Computed values

the gas-phase reaction NbCl5(NMe3) → NbCl5 + NMe3 was studied in ωB97M-V//PBE0-D3(BJ) (remark: not checked against measurements), where its ΔG_rxn at 298 K and 1 bar equals 47 kJ/mol, its ΔG_rxn at 500 K and 1 bar equals 14 kJ/mol and its ΔG_rxn at 700 K and 1 bar equals -17 kJ/mol.